DFT results

Calculations on substitutional Sn on an In site with added H near the amorphous HfO2/amorphous In2O3 interface (0.3 Å into the amorphous In2O3 from interface 1) with DFT-HSE06 (remark: one site in one model; shallow levels aren't counted; its depth differs with its charge) yield a charge state stable throughout the band gap of amorphous In2O3 of 2 e.